Calculated properties

Compound & Symmetry & System & Method & Remark & Result \\
\hline
the gas-phase dissociation GaMe3(PH3) → GaMe3 + PH3 & - & - & PBE0-D3(BJ)//ωB97X-D3(BJ) & not checked against measurements & bond dissociation energy at 0 K 0.33 eV \\
a 5-layer stack of MoS2 in AbA CaC AcA CbC BcB stacking & - & sites lettered from the bottom, anions in capitals & optB86b-vdW & not checked against measurements & interlayer distance between the facing atomic planes of layers 1 and 2 from the bottom 3.039 Å; interlayer distance between the facing atomic planes of layers 2 and 3 from the bottom 3.060 Å; interlayer distance between the facing atomic planes of layers 3 and 4 from the bottom 3.038 Å; interlayer distance between the facing atomic planes of layers 4 and 5 from the bottom 3.059 Å \\
second transition state in the aqueous cleavage of the Si-N bond of Si(OSi(OH)3)(OH)2-NHSiH3 (a cluster model of nitride with silica on it) by acid hydrolysis with H3O⁺ & - & 3 further explicit waters, etchant at 1 mol/L, associative path; at this point: H transfer & ωB97M-V/SMD//B3LYP-D4 & - & Wiberg bond index of the Si–N bond to the leaving group 0.43; IAO partial charge of the central Si 1.87 e; charge of the departing N atom in the intrinsic atomic orbital basis -0.93 e \\
the aqueous cleavage of the Si-N bond of SiF3-N(SiH3)2 (a cluster model of silicon nitride) by water (helped by H2SO4) & - & 3 further explicit waters, etchant at 1 mol/L, its parts already together, associative path & r²SCAN-D4/SMD//B3LYP-D4 & this method missed its lab check & ΔG of the reactant complex vs. separated reactants (25 °C) 24.9 kJ/mol; Gibbs free energy of the first transition state (Si-O bond formation and H transfer) relative to the separated reactants at 25 °C 42.3 kJ/mol; G$_{rel}$ of the 1st intermediate (adduct, T = 25 °C, referenced to separated reactants) 32.3 kJ/mol; relative Gibbs energy of TS2 (hydrogen transfer, 25 °C, separated reactants as zero) 38.3 kJ/mol; free energy of intermediate 2 (an adduct) with respect to the isolated reactants at 25 °C 20.8 kJ/mol; Gibbs energy ΔG of transition state 3 (silicon–oxygen bond formation) at 25 °C with respect to the reactants at infinite separation 45.1 kJ/mol \\
amorphous In-Ga-Zn oxide (In:Ga:Zn = 3:1:2) & - & O atom (bonded to 2 In and 1 Ga; 3.20 Å from the defect) at an O vacancy (charge +2; the missing O was bonded to 3 In and 1 Zn; nearest metals In at 2.4 Å, In at 2.5 Å, In at 2.6 Å, Zn at 2.8 Å and In at 3.5 Å) & HSE06 on r²SCAN geometries & such values missed their lab check; a learned potential made the glass & oxygen-17 quadrupolar coupling C_Q 5.50 MHz \\
reactant complex of the gas-phase reaction CH3C(O)OH + Si(NH2)4 → NH3 + Si(NH2)3(OC(O)(CH3)) & - & singlet; second reactant: a molecular model of an amino group; surface modeled: silicon nitride & ωB97M-V//ωB97X-D3(BJ) & not checked against measurements & enthalpy change from the free reactants at 298 K -45.6 kJ/mol \\
Si (silicon) & Fd$\bar{3}$m & interstitial Mo at the Lomer edge dislocation, Burgers vector 1/2⟨110⟩, line along ⟨110⟩, glide plane (001), core structure: 5/7 ring, one defect per 15.4 Å of line & r2SCAN meta-GGA & the crystal between the cell's cores is strongly sheared & Mo nearest-neighbour distance at the dislocation core (q = 0) 2.37 Å; Löwdin atomic charge of Mo at the dislocation core (defect charge state 0) 0.24 e; distance of the lowest-energy site from the dislocation core centre, charge state 0 4.7 Å; percentage excess in Voronoi volume, in the pristine core, at its preferred site in charge state 0 1.6 % \\
CH2NH adsorbed on Si-terminated ZrSi2(021) (axes c < a < b) & - & - & detailed balance with unit sticking on RPBE//rev-vdW-DF2 & the same calculation in rev-vdW-DF2 missed its lab check on binding energies & base-10 logarithm of the desorption rate constant in s⁻¹ at 200 °C 6.3; base-10 logarithm of the desorption rate constant in s⁻¹ at 300 °C 8.3; base-10 logarithm of the desorption rate constant in s⁻¹ at 400 °C 9.7 \\
a-InGaZnO (In:Ga:Zn = 5:1:6) & - & Zn atom (bonded to 4 O; 3.71 Å from the defect) at an O vacancy (charge +2; the missing O was bonded to 2 In and 1 Ga; nearest metals In at 2.2 Å, Ga at 2.5 Å, Zn at 3.2 Å, Zn at 3.3 Å and In at 3.3 Å) & HSE06 on r²SCAN geometries & such values missed their lab check; a learned potential made the glass; includes a lasting rearrangement of the glass & ⁶⁷Zn NMR quadrupolar coupling parameter C_Q 22.4 MHz \\
decomposition of Al(CH$_{3}$)* to Al* + CH$_{3}$* over Ru(0001) & - & - & RPBE//rev-vdW-DF2 & this method puts whole depositions too far uphill & reaction energy with each species adsorbed separately 0.72 eV \\
gas-phase reaction SnEt → Sn + Et & - & - & a collision-limit estimate on ωB97M-V//PBE0-D3(BJ) & not checked against measurements; spin-orbit coupling is treated only roughly & maximum possible log10 k∞ at 200 °C, k∞ in s⁻¹ -3.3; maximum possible log10 k∞ at 300 °C, k∞ in s⁻¹ 0.0; maximum possible log10 k∞ at 400 °C, k∞ in s⁻¹ 2.4 \\
dissociation step *CNH$_{2}$ → *NH$_{2}$ + *C on the Si-terminated (111) facet of CoSi$_{2}$ & - & - & r²SCAN+rVV10//rev-vdW-DF2 & not checked against measurements; the surface itself rearranges & reaction energy with each species adsorbed separately 0.24 eV \\
reaction Ni(EtCp)* → Ni(cyclo[C(CHCH3)CHCHCHCH])* + H* on Si-terminated NiSi2(111) & - & - & r²SCAN+rVV10//rev-vdW-DF2 & the same calculation in rev-vdW-DF2 missed its lab check & forward barrier E$_{a}$,fwd, referenced to the adsorbed reactant 0.99 eV \\
yttrium-doped wurtzite AlN (33.3% of cation sites) & - & no applied stress, one quasirandom Al$_{32}$Y$_{16}$N$_{48}$ supercell, lowest-energy route found for polarity inversion of 48 f.u., path unconstrained & r²SCAN+rVV10 & - & V/N$_{cation}$ at the transition state 25.47 Å³; c/a ratio at the saddle point 1.568; calculated bandgap energy (at the transition state) 3.11 eV \\
a-InGaZnO (In:Ga:Zn = 2:2:1) & - & In atom (bonded to 6 O; 3.37 Å from the defect) at interstitial H (charge -1; as a hydroxyl; nearest metals Ga at 2.7 Å, In at 2.7 Å, In at 2.8 Å, In at 2.9 Å and In at 3.1 Å) & HSE06 on r²SCAN geometries & such values missed their lab check, which had only other elements; a learned potential made the glass; metals trap two of the electrons, and in HSE06 such forms are almost never as stable as charge +1 & ¹¹⁵In quadrupolar coupling constant C_Q 253 MHz \\
a-InGaZnO$_{4}$ obtained at a quenching rate of 270 K ps⁻¹ & - & Zn atom (bonded to 4 O; 3.47 Å from the defect) at an O vacancy holding one H (charge -1; as H on metal; the missing O was bonded to 2 In and 1 Zn; nearest metals In at 1.9 Å, In at 2.0 Å, In at 2.6 Å, Ga at 3.2 Å and Ga at 3.3 Å) & HSE06 on r²SCAN geometries & such values missed their lab check; a learned potential made the glass; metals trap two of the electrons, and in HSE06 such forms are almost never as stable as charge +1; includes a lasting rearrangement of the glass & ⁶⁷Zn NMR quadrupolar coupling parameter C_Q 25.7 MHz \\
non-crystalline HfO$_{2}$ with 6.7 surface OH groups per square nanometer & - & reaction C6H5S* + H2O → PhSH + OH* at a full inhibitor layer of benzenethiol (bound by PhSH + OH* → C6H5S* + H2O; 4.2 per nm²), cell footprint 1.19 nm², gas pressure set to 10 Pa & transition-state theory on r²SCAN+rVV10 & this method missed its lab check on layers' densities and losses; a higher saddle may lie on the way; an unconfirmed saddle; one patch of a glass that a learned potential made; the top comes before the co-reactant splits; with estimated vibrations & Arrhenius E$_{a}$ of the reaction from the adsorbed state at 250 °C 1.33 eV; log10 of the prefactor of the reaction from the adsorbed state in s⁻¹ at 250 °C 15.3; decadic logarithm of the rate coefficient in s⁻¹ for reaction out of the adsorbed state at 250 °C 2.5; log10 of the reverse rate constant in s⁻¹ at 250 °C 4.4; base-10 logarithm of the reactive sticking coefficient, 250 °C -4.3 \\
MnP-type NiSi with Zn substituted on Ni sites at the (110) twin boundary & - & solute concentration at the boundary of 1 atom/0.68 nm² & r2SCAN meta-GGA & not checked against measurements; the fracture surfaces are metastable & solute-induced change in the work of separation per solute atom in the Rice-Wang model, lowest-energy site on either fracture surface (negative = embrittling) -1.27 eV; areal change in separation energy caused by the solute, for the most favorable site on either fracture surface -0.30 J/m2; E$_{seg}$^FS (substitutional in bulk NiSi → lowest-energy site on either fracture surface, negative = bound) -1.82 eV \\
S adsorbed on free-standing single-layer 2H-MoSe$_{2}$ & - & - & HSE06 hybrid DFT & such sites, shapes and spins missed their lab check & S atom height h relative to the outer atomic plane of the sheet at charge -1 2.08 Å; net Bader charge of S in the -1 charge state -0.46 e \\
gas-phase reaction ReEt(CO)5 → ReEt(CO)4 + CO & - & - & a collision-limit estimate on PBE0-D3(BJ) & not checked against measurements & maximum possible log10 k∞ at 200 °C, k∞ in s⁻¹ 3.0; maximum possible log10 k∞ at 300 °C, k∞ in s⁻¹ 5.5; maximum possible log10 k∞ at 400 °C, k∞ in s⁻¹ 7.3 \\
an isolated pair of neutral Mg and Sc atoms & - & lowest electronic state found, head-on collision, by centre-of-mass energy & scalar-relativistic r²SCAN & not checked against measurements & distance of closest approach r$_{0}$ at E = 1000 eV 0.4187 Å; distance of closest approach r$_{0}$ at E = 3000 eV 0.2595 Å \\
clean W(110) & - & reaction Si(nBu)(OH)3 → C4H11O3Si* + H* (by O-H scission; Si(nBu)(OH)3 = butyltrihydroxysilane), cell footprint 1.13 nm², gas pressure set to 10 Pa & transition-state theory on rev-vdW-DF2//r²SCAN+rVV10 & this method missed its lab check on sticking probabilities; the adsorbed molecule has a nearly broken bond; with estimated vibrations & Arrhenius E$_{a}$ of the reaction from the adsorbed state at 250 °C 0.53 eV; decadic logarithm of the rate coefficient in s⁻¹ for reaction out of the adsorbed state at 250 °C 8.3 \\
Si substituting for Ni at the Σ5 (310)[001] symmetric tilt grain boundary in CsCl-type NiAl & - & one solute atom per 0.78 nm² & RPBE & not checked against measurements & solute-induced change in the work of separation per solute atom in the Rice-Wang model, lowest-energy site on either fracture surface (negative = embrittling) -0.94 eV \\
amorphous SiO$_{2}$ surface with an F coverage of 4.1 nm⁻² & - & ligand transfer F* + Al(CH3)3 → CH3* + AlF(CH3)2, which hands CH3 to a top Si atom (originally bonded to 3 O and 1 F), in-plane supercell area: 1.45 nm2 & HSE06-D3(BJ)//r²SCAN+rVV10 & not checked against measurements; one patch of a glass that a learned potential made & reactant adsorption energy before reaction (negative means binding) -0.67 eV; reaction energy from the separated reactants to the separated products -0.72 eV; reaction energy to the adsorbed products, referenced to the separated reactants, excluding desorption -1.41 eV; energy to desorb the gaseous product 0.69 eV \\